First-principles data

intermetallic CoAgCu (P3m1, no. 156)
functional: r2SCAN
average DOS within approximately ±0.4 eV of the Fermi level: 0.530 states/eV per atom
maximum spin magnetic moment on a single atom: 1.980 μ_B

AlB3N3Sb (Pmm2, no. 25)
functional: r2SCAN+D3(BJ)
remark: doubtful: it includes the strain energy of another functional's geometry
formation energy per atom: -0.23 eV atom⁻¹

AlB2As3 (P3m1)
functional: PBE+D3(BJ)
ρ: 4.695 g/cm^3
⟨d_NN⟩: 2.154 Å
lattice parameter a: 3.351 Å
cell length c: 19.88 Å
average distance from the As site to its 3 nearest neighbors: 2.172 Å

NbN (I41md)
functional: LDA
calculated lowest direct bandgap: 0.647 eV

AlB2N3 (Fmm2, no. 42)
functional: r2SCAN+rVV10
hole conductivity effective mass (directional harmonic mean): 1.101 m₀

Cu3PS4 (Pc, no. 7)
functional: PBE+D3
average DOS within approximately ±0.4 eV of the Fermi level: 0.487 states/eV per atom

intermetallic CoAuIn4 (R-3m, no. 166), under biaxial strain of -1.2% in the (10-10) plane
functional: PBE
out-of-plane strain ε_⊥ for the (10-10) orientation: 1.233 %

HfPtSe3Te (P3m1, no. 156), under biaxial strain of +2% in the (0001) plane
functional: optB88-vdW
mean atomic volume: 26.3 Å³ per atom